First-principles data

According to r2SCAN, a freestanding NW (wire axis ∥ [100], D = 1.69 nm) of cubic RhSi (P2₁3) (wire stoichiometry Rh₄₁Si₄₁, 82 atoms in the 1D unit cell) (remark: partly reconstructed from the ideal cut) has a mean change in bond length on relaxing from the ideal cut of -0.7 % and a largest distance between nuclei across the wire of 16.2 Å.